formula, space group, system, method, result
GdYO4, "Cm, No. 8", -, DFT (r2SCAN), directionally averaged hole effective mass (harmonic mean) 1.335 m₀; maximum atom-resolved spin moment 6.749 μB
YAP (YAlO3), -, +1% biaxial strain parallel to (100), DFT (PBEsol), directionally averaged hole effective mass (harmonic mean) 1.058 m₀; strain energy Es 2.280 meV/atom; mean in-plane stress (negative in compression) 3.685 GPa